trigonal CdHgSe2 (cadmium mercury selenide) (P3m1, No. 156) was studied in GGA-PBEsol, where its cell volume per atom equals 28.9 Å^3/atom.

Within GGA-PBEsol, InGa2As2Sb (Imm2) is found to have a B_0 of 57 GPa.

CoNiSi4 (R-3m) (+1.5% uniaxial strain along [11-20]) was studied in r²SCAN, where its total DOS at the Fermi energy equals 0.183 states/eV per atom.

In the lab, NbN (B1 (NaCl), Fm-3m) shows a density of 8.43 g/cm³. Within GGA-PBE, tetragonal niobium nitride (I4_1md, No. 109) is found to have a mass per unit volume of 8.113 g/cm3, a mean nearest-neighbour distance of 2.224 angstrom, a length of lattice vector a of 2.911 angstrom, a unit-cell edge length c of 10.33 angstrom and an average distance from the N site to its 6 nearest neighbors of 2.239 angstrom.

rhombohedral intermetallic Ta3Co8Al (R3m, No. 160) was studied in GGA-PBE, where its ΔE_f equals -0.24 eV per atom.

Within HSE06, GeC3O8 (C2) is found to have a computed bandgap of 6.31 eV.

Within GGA-PBEsol, orthorhombic intermetallic MnFe2PtPd8 (Pmm2, No. 25) (same cell size and shape as MnFe2PtNi8) is found to have a total magnetic moment per atom of 1.00 μ_B/atom.

Within PBE+rVV10L, Hf3TiS8 (P-3m1) is found to have a directionally averaged hole effective mass (harmonic mean) of 0.784 m0.

trigonal Mg6Se5Te (P3m1, No. 156) was studied in r²SCAN, where its computed bandgap equals 2.26 eV.

Within PET-OMat-S (machine-learned potential), Hf2RuNi (Cmmm) is found to have a relative energy E_rel (reference: P4/mmm ordering) of -3.712 meV/atom.

Within MACE-MPA-0 (machine-learned potential), tetragonal Li6O2ClBr (P4/mmm, No. 123) (+3.6% [001] uniaxial strain, lateral dimensions fixed) is found to have an E_strained − E_unstrained of 4.316 meV/atom and an applied uniaxial stress (σ > 0 for tension) of 2.893 GPa.

Within rev-vdW-DF2, trigonal Re4S3Se3Te2 (P3m1, No. 156) is found to have a mass per unit volume of 9.064 g/cm3, a mean nearest-neighbour distance of 2.509 angstrom, a length of lattice vector a of 3.299 angstrom, a unit-cell edge length c of 25.92 angstrom and an average distance from the Re site to its 6 nearest neighbors of 2.538 angstrom.

Within HSE06@PBE, tetragonal GeSi7 (P-4m2, No. 115) is found to have a computed minimum direct band gap of 1.216 eV.

Within WC, FePtPdNi (Pmmm) (+1% uniaxial strain along [010]) is found to have a total magnetic moment per atom of 1.15 μ_B/atom.

Within GGA-PBE, Ga3AlN4 (P3m1) (+2% uniaxial strain along [0001]) is found to have a static dielectric constant of 10.5.

Within WC, orthorhombic intermetallic NbMo (Cmmm, No. 65) is found to have an electronic density of states near the Fermi level (within about 0.2 eV) of 0.604 states/eV per atom and a mean Fermi speed of 7.926 10⁵ m/s.